YZnBC (space group P4/nmm) / hybrid DFT (HSE06) / calculated bandgap energy 0.00 eV
BaIn2PbCl6 (space group R3), at the lattice parameters of SrIn2PbCl6 / hybrid DFT (HSE06) / calculated bandgap energy 3.97 eV
ordered MgSe0.5Te0.5 (space group R-3m), [1-100] axis strained uniaxially by +0.5% / hybrid DFT (HSE06) / calculated bandgap energy 1.13 eV
NaInS2 (space group R-3m) / DFT (LDA) / calculated bandgap energy 1.62 eV [lab value: band gap = 2.3 eV]
MgCdZnSe3 (space group P3m1) / r2SCANh / calculated bandgap energy 2.17 eV
Pd3In (space group Pm-3m), [110] axis strained uniaxially by -1.6% / hybrid DFT (HSE06) / calculated bandgap energy 0.00 eV
zircon-type YVO4, pressure: 6 GPa / DD-r2SCANH / calculated bandgap energy 5.36 eV [lab value: YVO4 (I41/amd) at ambient pressure: band gap = 3.7 eV (phosphor host, Eu activated)]
LaYMo2N6 (space group Pm), [001] axis strained by +2.4%, remaining dimensions unchanged / DFT (LDA) / calculated bandgap energy 1.17 eV
MgCd5Te6 (space group C222), +4.5% shear strain between [010] and [001] / DD-r2SCANH / calculated bandgap energy 2.03 eV
Ca2ScRuO6 (space group Fm-3m) / HSEsol (remark: not the ground state) / calculated bandgap energy 1.64 eV
Ti2Nb2C3 (space group I4/mmm), at the lattice parameters of Ti2W2C3 / vdW-DF-cx / calculated bandgap energy 0.00 eV
Ag2CdGeTe4 (space group I-42m) / r2SCAN0 / calculated bandgap energy 1.32 eV
Zn6SSe2Te3 (space group Pm) / r2SCAN+D4 / calculated bandgap energy 1.45 eV
MgScNO (space group P4/mmm) / hybrid DFT (HSE06) / calculated bandgap energy 2.00 eV
Au2HgSnTe4 (space group I-42m) / MVS / calculated bandgap energy 0.18 eV
AgIr2Sn2 (space group P-3m1) / hybrid DFT (HSE06) / calculated bandgap energy 0.00 eV